Calculated properties

formula, system, functional, remark, result
P21/c monoclinic phase of Hf0.5Zr0.5O2 with Cr dopants at 18.8% of cation sites and charge-neutralizing O vacancies at 4.69% of sites, "no applied stress, one SQS realization with cell contents Hf13Zr13Cr6O61", r2SCAN+rVV10, "the atoms moved further after the cell was relaxed, which leaves some stress", mean static permittivity (at fixed strain) 18.3; lowest principal static permittivity (at fixed strain) 16.2; middle principal static permittivity (at fixed strain) 18.9; highest principal static permittivity (at fixed strain) 19.7
gaseous Si(O)HMe⁻, "doublet, anion of: hydrido(methyl)oxosilicon", ωB97X-D3(BJ), -, Hirshfeld charge on the Si atom 0.01 e; Hirshfeld charge on the O atom -0.62 e; Hirshfeld charge on the lone H on the central Si -0.15 e; Hirshfeld charge on the methyl ligand -0.24 e; Hirshfeld spin population on the Si atom 0.66; Hirshfeld spin population on the O atom 0.17
Mg-doped wurtzite ZnO with Mg on 16.7% of cation sites, "(0001) film, equibiaxial strain +2%, one SQS realization (Zn40Mg8O48), single polarization domain", PBEsol, not checked against measurements, "piezoelectric constant e33 1.65 C/m²; piezoelectric constant e31 -0.50 C/m²; piezoelectric constant e15 -0.40 C/m²; piezoelectric constant e31,f of a clamped film -1.51 C/m²"
hexagonal B2Ta, relaxed using the r2SCAN functional, r2SCAN + Boltzmann transport with a constant relaxation time, this method missed its lab check on Hall coefficients for a constant mean free path, ordinary weak-field Hall coefficient at 295 K (negative if electron-like) (field along a) -1.17 ×10⁻¹⁰ m³/C; ordinary weak-field Hall coefficient at 295 K (negative if electron-like) (field along c) -0.942 ×10⁻¹⁰ m³/C; ordinary weak-field Hall coefficient at 295 K (negative if electron-like) (averaged over directions) -1.10 ×10⁻¹⁰ m³/C